DFT results

| crystal | symmetry | case | method | theoretical band gap Eg [eV] |
|---|---|---|---|---|
| Sc2InAlN4 | C2/m | +2.4% uniaxial strain along [100] | DFT (PBE) | 1.65 |
| Mg3ZnO4 | Pm-3m, no. 221 | (001) biaxial strain, ε = +1% | GW (G0W0 from PBE) | 4.10 |
| Sc3GaN4 | Cmmm, no. 65 | - | DFT (PBEsol) | 0.43 |
| SrPbZrRuO6 | I-4, no. 82 | - | DFT (PBEsol) | 0.00 |